Computed values

compound, system, method, remark, result
α-cristobalite SiO₂ (101) with silanol number αOH = 4.9 nm⁻² (single silanols), "N atom (in C8H23HfN4; bonded to H, N and Hf; accepting an H bond from O) of the adsorbed product of the step O-Hf(NEtMe)3* + Me2NNH2 → O-Hf(NEtMe)2(NHNMe2)* + HNEtMe (earlier: Hf(NEtMe)4 binds at O-H and loses NEtMe as HNEtMe), surface concentration Γ = 0.61 nm⁻²", r2SCAN ΔSCF on r2SCAN+rVV10 geometries, "its lab check passed, but had no case like this; the product may have lower forms", "EB(N 1s) (adsorbate-free surface E_vac = 0, calibrated to one experimental line) 403.67 eV"
"Ru (0001), bare", "reaction Ti(NMe2)4 → C8H23N4Ti* + H* (by C-H scission; Ti(NMe2)4 = tetrakis(dimethylamido)titanium) at a full inhibitor layer of aniline (bound by aniline → C6H6N* + ½ H2; 1.9 per nm²), 1.57 nm² surface unit cell, gas-phase pressure of 10 Pa", transition-state theory on rev-vdW-DF2//r2SCAN+rVV10, not checked against measurements; assumes that the H is carried off; with estimated vibrations, "log10 of the site-normalized net reaction rate in s⁻¹ at 150 °C, with competing channels neglected -4.3; log10 of the site-normalized net reaction rate in s⁻¹ at 250 °C, with competing channels neglected -4.8; log10 of the site-normalized net reaction rate in s⁻¹ at 350 °C, with competing channels neglected -5.1"